- zinc-blende InP, Si_In–V_P, charge +1, Cs symmetry, local vibrational mode: the 4th highest of 5, in a phonon gap: DFT (r2SCAN) share of the mode's kinetic energy (on the defect's Si) 0.23, share of the mode's kinetic energy (on a P 2.29 Å from the defect's Si, the highest in share of 3 such) 0.21, share of the mode's kinetic energy (on a nearby In, the highest in share of 3 such) 0.07, share of the mode's kinetic energy (on a P 2.29 Å from the defect's Si, the 2nd highest in share of 3 such) 0.06, share of the mode's kinetic energy (on a nearby In, the 2nd highest in share of 3 such) 0.06, share of the mode's kinetic energy (on a P 2.29 Å from the defect's Si, the 3rd highest in share of 3 such) 0.06